Computed values

At the RPBE//rev-vdW-DF2 level, the reaction Ru(cymene)(chd)* + O* → Ru(cyclo[C(CH(CH2)(CH3))CHCHC(CH3)CHCH])(chd)* + OH* on Ru(10-15) precovered with 5.9 O per nm² (1.69 nm² cell, chd: 1,3-cyclohexadiene, cymene: p-cymene) (remark: the layer rearranges into a higher form than its reference, and a lower one may exist; the search may have missed a lower arrangement of the layer; the clean surface's cell may differ in width) shows an energy of the transition state less that on the clean surface, both relative to the gas of 3.32 eV. According to r²SCAN+rVV10//rev-vdW-DF2, the reaction Mo((CH3)3CN)2(N(CH3)2)2* → Mo(CH3C(CH2)(CH3)N)((CH3)3CN)(N(CH3)2)2* + H* on Mo(110) precovered with 14.3 Zn per nm² (1.75 nm² cell) (remark: the same calculation in rev-vdW-DF2 missed its lab check on clean surfaces' barriers; it binds differently on the clean surface) has an energy of the transition state less that on the clean surface, both relative to the gas of 4.49 eV. According to rev-vdW-DF2, the elementary step Rh(CH₂CHCH)(CO)₂* → Rh(CO)₂* + CH₂CHCH* on Rh(111) at an O precoverage of 9.9 nm⁻² (simulation cell of 1.01 nm² in the surface plane) (remark: this method missed its lab check on clean surfaces' barriers; the layer rearranges into a higher form than its reference, and a lower one may exist; the search may have missed a lower arrangement of the layer; it binds differently on the clean surface; the clean surface's value is doubtful) has an energy of the transition state less that on the clean surface, both relative to the gas of 3.34 eV. At the optB88-vdW//rev-vdW-DF2 level, the reaction Ir(MeCp)(cod)* → Ir(cyclo[CCH2CH2CHCHCH2CH2CH])(MeCp)* + H* on Ir(111) precovered with 1.2 (MeCp) per nm² (1.61 nm² cell, cod: 1,5-cyclooctadiene) (remark: the same calculation in rev-vdW-DF2 missed its lab check on clean surfaces' barriers; the barrier may be too high, as the path starts above the reactants' lowest state; it binds differently on the clean surface; the clean surface's value is doubtful) shows an energy of the transition state less that on the clean surface, both relative to the gas of 0.50 eV. At the rev-vdW-DF2 level, the reaction Cu(acac)2* → Cu(acac)* + acac* on Al-terminated θ-CuAl2(001) precovered with 5.5 CH3 per nm² (1.83 nm² cell, acac: acetylacetonate) (remark: this method missed its lab check on clean surfaces' barriers; the saddle has no imaginary mode on a rigid slab; the surface itself rearranges; the layer rearranges into a higher form than its reference, and a lower one may exist; the clean surface's value is doubtful; it binds differently on the clean surface) shows an energy of the transition state less that on the clean surface, both relative to the gas of 1.29 eV. According to r²SCAN+rVV10//rev-vdW-DF2, the reaction Si2H6* → 2 SiH3* on Si-terminated tetragonal MoSi2(112) precovered with 12.1 O per nm² (simulation cell of 1.24 nm² in the surface plane) (remark: the same calculation in rev-vdW-DF2 missed its lab check on clean surfaces' barriers; the layer has a lower arrangement that the search missed; the surface itself rearranges; the layer rearranges into a lower form than its reference; may include a further rebuilding of the surface; only an estimate, as no saddle converged; it binds differently on the clean surface) has an energy of the transition state less that on the clean surface, both relative to the gas of 1.41 eV.